According to rev-vdW-DF2, the surface reaction O₂(ad) → 2 O(ad) on Ru(0001) with coadsorbed C₂H₅ (5.9 nm⁻²) (1.02 nm² cell) (remark: this method missed its lab check on clean surfaces' barriers; any barrier to entering the layer is left out; no saddle was found on the path) has a highest energy on the proposed pathway, relative to the vapour-phase reactant of -1.89 eV.
At the RPBE//rev-vdW-DF2 level, the dissociation of adsorbed MoOCl₄ into adsorbed MoCl₄ and O on O-precovered Mo(321) (10.8 O atoms per nm²) (1.11 nm² cell) (remark: the layer rearranges into a higher form than its reference, and a lower one may exist; the barrier may be far too high, as the top wasn't joined to the reactant; no saddle, as the path falls straight to the products) shows a highest energy on the proposed pathway, relative to the vapour-phase reactant of -0.31 eV.